DFT results

crystal & symmetry & system & functional & remark & result & experimental value \\
\hline
Dy$_{2}$GeI$_{2}$ & R$\bar{3}$m, rhombohedral & - & DFT-HSE06 & without spin-orbit coupling & assured hole density-of-states effective mass (HSE06) 1.44 m₀ & - \\
Mg$_{3}$SeS$_{2}$ (01$\bar{1}$3) & P$\bar{3}$m1, trigonal & - & r2SCAN+rVV10 & - & surface energy γ 0.72 J/m^2 & - \\
Nb-Pd compound Nb$_{3}$Pd & Pm$\bar{3}$n, cubic & (110) facet & DFT-r2SCAN & - & surface energy γ 2.59 J/m^2 & - \\
NdSb$_{3}$Te$_{6}$ & R$\bar{3}$m, rhombohedral & - & r2SCAN with independent particles and HSE06's gap, at long wavelengths & - & Δn(ω→0) in the IPA 0.072; index of refraction n(λ → ∞) at the independent-particle level 4.99 & - \\
silver phosphide Ag$_{2}$P$_{3}$ & C2/m, monoclinic & (010) facet & DFT-r2SCAN & - & surface energy γ 0.66 J/m^2 & - \\
Pu-Ta-Ru compound PuTa$_{2}$Ru$_{3}$ & P4/mmm, tetragonal & - & DFT-r2SCAN & - & V/N 17.3 Å^3/atom & - \\
rubidium thallium hafnium selenide RbTlHfSe$_{3}$ & P2$_{1}$/m, monoclinic & - & PBEsol, with HSE06's band energies & - & acoustic-phonon share of the inverse hole mobility 1/μ$_{h}$ (nearest 5%) 0.00 %; momentum relaxation time τ$_{m}$ for holes 10 fs; hole mobility along the highest-mobility axis (full matrix elements) 56 cm²/Vs; magnitude of the thermoelectric power α for hole doping of 10¹⁸ cm⁻³ within that model 430 μV K⁻¹; hole density-of-states effective mass (HSE06 bands) 0.68 m₀; weighted hole mobility μ(m*$_{DOS}$/m$_{e}$)^(3/2) 18 cm²/Vs & - \\
trirutile zinc tantalate & - & - & DFT-HSE06 & - & theoretical energy band gap 4.51 eV & ZnTa2O6 (Pbcn): band gap 4.36 eV \\